Computed values

non-crystalline InGaZnO4, Zn atom (bonded to 4 O; 1.98 Å from the defect) at an O vacancy (charge +2; the missing O was bonded to 1 Ga and 2 Zn; nearest metals Zn at 2.0 Å, Zn at 2.0 Å, Ga at 2.6 Å, Ga at 2.9 Å and In at 3.7 Å); LAK on r2SCAN geometries (remark: such values missed their lab check; a learned potential made the glass; includes a lasting rearrangement of the glass); ⁶⁷Zn quadrupolar coupling constant C_Q 28.9 MHz